DFT results

formula & space group & theory & volume [Å³ per atom] \\
\hline
Cs2CaP2S6 & P21/c & r2SCAN+rVV10 & 28.8 \\
orthorhombic GaCdON & No. 29 & HSE06 & 13.4 \\
rhombohedral Zr8Lu7N16 & No. 166 & PBEsol & 12.4 \\
FeCoPt2 & I4/mmm & r2SCAN & 13.7 \\